First-principles data

compound  space group  case  method  result
BiAt  C2/m  neutral At vacancy (site 2 of 2), 24-atom cell  r²SCAN+D3(BJ)  calculated widest band gap in the vicinity of the Fermi level 0.377 eV; calculated energy of the lowest unoccupied state relative to the highest occupied state 0.000 eV
CoSn  -  (10-10) film, about 10 Å thick  DFT-PBEsol  DOS near EF (about ±0.2 eV) 1.119 states/eV per atom
ordered Hf₀.₂Zr₀.₈Se₂  C2/m  free-standing 2D crystal, 1L nanosheet  r²SCAN+D3(BJ)  directionally averaged hole effective mass (harmonic mean) 0.199 m0
CoGe2  I4/mcm  (101) surface, 5.6 Å film  DFT-r2SCAN  mean nearest-neighbour (NN) spacing 2.390 Å; film thickness measured between the outermost atomic centers 4.295 Å; closest atom–atom distance 2.378 Å